{"compound": "Mg4Pt15Sb", "space_group": "P4/mmm", "system": "neutral Sb vacancy, Sb-rich", "method": "DFT-r2SCAN", "energy of formation [eV]": 1.65}
{"compound": "SO3", "space_group": "P21/c", "system": "neutral S vacancy, S-rich", "method": "r2SCAN+rVV10", "energy of formation [eV]": 5.85}
{"compound": "Ca3Ir4Si4", "space_group": "I-43m", "system": "neutral Ir vacancy, Ir-rich", "method": "DFT-r2SCAN", "energy of formation [eV]": 2.68}
{"compound": "Sc₅AsS₄", "space_group": "#71", "system": "neutral missing As atom (VAs), As-rich", "method": "DFT-r2SCAN", "energy of formation [eV]": 3.38}